First-principles data

Task: estimate the r2SCAN meta-GGA result for a Ga atom (bonded to 4 O; 3.39 Å from the defect) at interstitial H (charge -1; as H on metal; nearest metals Zn at 1.8 Å, In at 2.0 Å, Zn at 2.1 Å, Ga at 3.1 Å and Ga at 3.4 Å) in melt-quenched amorphous InGaZnO$_{4}$ (quench rate 3 K/ps) (remark: not checked against measurements; a learned potential made the glass; usually not the lowest form at this charge; includes a lasting rearrangement of the glass; without the cell's charged background, about 0.2 eV higher per unit of positive charge; with the core hole its sign may differ).
Answer: ΔE$_{B}$(Ga 1s, initial state) with respect to the pristine-film Ga average 0.13 eV and defect-induced initial-state shift in the Ga 1s binding energy of the same atom 0.12 eV

Task: estimate the r2SCAN meta-GGA result for a Ga atom (bonded to 5 O; to 6 O without the defect; 2.90 Å from the defect) at interstitial H (charge -1; as a hydroxyl; nearest metals Ga at 2.6 Å, Ga at 2.6 Å, Ga at 2.8 Å, Ga at 2.8 Å and Ga at 2.9 Å) in Ga$_{2}$O$_{3}$ in the amorphous phase (remark: not checked against measurements; a learned potential made the glass; metals trap two of the electrons, and in HSE06 such forms are almost never as stable as charge +1; without the cell's charged background, about 0.2 eV higher per unit of positive charge; with the core hole its sign may differ).
Answer: ΔE$_{B}$(Ga 1s, initial state) with respect to the pristine-film Ga average -0.38 eV and defect-induced initial-state shift in the Ga 1s binding energy of the same atom 0.10 eV

Q: What does r2SCAN meta-GGA give for a Ga atom (bonded to 4 O; 3.97 Å from the defect) at an O vacancy holding one H (charge +1; as H on metal; the missing O was bonded to 1 In and 2 Ga; nearest metals In at 1.9 Å, Ga at 2.4 Å, Ga at 2.7 Å, Zn at 3.2 Å and Zn at 3.3 Å) in amorphous In-Ga-Zn oxide (In:Ga:Zn = 2:1:1) (remark: not checked against measurements; a learned potential made the glass; without the cell's charged background, about 0.2 eV higher per unit of positive charge; with the core hole its sign may differ)?
A: The ΔE$_{B}$(Ga 1s, initial state) with respect to the pristine-film Ga average is -0.84 eV and the defect-induced initial-state shift in the Ga 1s binding energy of the same atom is -0.49 eV.

Task: estimate the r2SCAN meta-GGA result for a Ga atom (bonded to 4 O; 3.21 Å from the defect) at interstitial H (charge -1; as H on metal; nearest metals Zn at 1.8 Å, In at 1.9 Å, Ga at 2.7 Å, In at 3.2 Å and Ga at 3.2 Å) in amorphous 1:3:2 indium-gallium-zinc oxide (remark: not checked against measurements; a learned potential made the glass; usually not the lowest form at this charge; without the cell's charged background, about 0.2 eV higher per unit of positive charge; with the core hole its sign may differ).
Answer: ΔE$_{B}$(Ga 1s, initial state) with respect to the pristine-film Ga average -0.08 eV and defect-induced initial-state shift in the Ga 1s binding energy of the same atom -0.21 eV